{"formula": "Pb2HfZrO6", "sg": "No. 123", "xc": "evGW0@r2SCAN", "calculated direct gap E_g,dir [eV]": 2.441}
{"formula": "stannite Cu2ZnSiTe4", "sg": "No. 121", "case": "-1.5% biaxial strain in the (110) plane", "xc": "DFT (LDA)", "remark": "doubtful: the gap is so narrow that the bands may be crossed or inverted", "calculated band gap [eV]": 0.06, "expt.": "unstrained Cu2ZnSiTe4 (tetragonal, I-42m): band gap = 1.47 eV"}